Simulation summary

- LaBr3 (Cmcm): rev-vdW-DF2 frequency of the highest optical mode at Γ in the computed cell 164.2 cm^-1
- SnLiCsBr2Cl4 (C2): PBEsol arithmetic mean of the Voigt and Reuss shear moduli 4.38 GPa, aggregate Young's modulus Y (VRH) 11.76 GPa, frequency of the highest optical mode at Γ in the computed cell 306.2 cm^-1, ΔE_mix vs. P312 CsLiSnCl6 and P312 CsLiSnBr6 -1.129 meV/atom, isotropic Poisson ratio (VRH) 0.344, polycrystalline longitudinal sound velocity 2.419 km/s